DFT results

| crystal | space group | case | method | cost of replacing a hole by a proton [eV] |
|---|---|---|---|---|
| bixbyite indium oxide | Ia-3 | - | derived from the study of a defect (r2SCAN, against HSE06's band edges), and from the study of self-trapping (r2SCAN, with the carrier's self-interaction removed) | -1.46 |
| Ba2Y2O5 | C2/m | point defect H_i | derived from the study of a defect (r2SCAN, against HSE06's band edges), and from the study of self-trapping (r2SCAN, with the carrier's self-interaction removed) | -1.13 |
| dibarium trisilicate | P21 | point defect H_i | derived from the study of a defect (r2SCAN, against HSE06's band edges), and from the study of self-trapping (r2SCAN, with the carrier's self-interaction removed) | -1.02 |
| RbZn4(BO3)3 | P2/c | - | derived from the study of a defect (r2SCAN, against HSE06's band edges), and from the study of self-trapping (r2SCAN, with the carrier's self-interaction removed) | -1.07 |